[r2SCAN with HSE06 band edges] monoclinic TiGeO₄ [No. 14], chlorine-for-oxygen substitution (Cl_O), 4e (0.35, 0.7, 0.66) (remark: further charges may be stable): number of unpaired electrons in the +1 charge state = 0.00, number of unpaired electrons in the 0 charge state = 1
[r2SCAN meta-GGA] Li₀.₂₅Ag₀.₇₅TaO₃ [No. 161], random solid solution: formation energy per atom = -2.39 eV atom⁻¹
[r2SCAN meta-GGA] rhombohedral ordered ZnSe₀.₂₅S₀.₇₅ [No. 160], (112̄0)-oriented surface, outermost layer Zn₄SeS₃, subsurface Zn₄SeS₃: surface energy σ = 0.49 J m-2
[r2SCAN meta-GGA] hexagonal-diamond Ge, (101̄1)-oriented surface, outermost layer half a layer of Ge, subsurface Ge and Ge and, on the other side, outermost layer half a layer of Ge, subsurface Ge: average surface energy = 1.25 J m-2, azimuthally averaged mean surface stress (tensile > 0) = 0.6 N/m; vs measured: Ge (Fd-3m): surface energy 1.06 J/m² ({111} implied)